| crystal | system | method | remark | reactive adsorption energy from the gas (negative if exothermic) [eV] |
|---|---|---|---|---|
| iPrOH adsorbed on bare AlN(10-10) | coverage 1.08 per nm², reacted: split into C3H7O (on Al) and H (on N), 1 O-H bond opened | rev-vdW-DF2//r2SCAN+rVV10 | not checked against measurements; other products may be lower | -3.05 |
| F2 adsorbed on hydroxylated hexagonal La2O3(0001), with 10.0 OH per nm² | coverage 0.83 per nm², reacted: split into 2 × F (on La), 1 F-F bond opened | RPBE-D3//r2SCAN+rVV10 | not checked against measurements; one of several forms of this termination; the surface is metastable, as it has a lower form | -5.16 |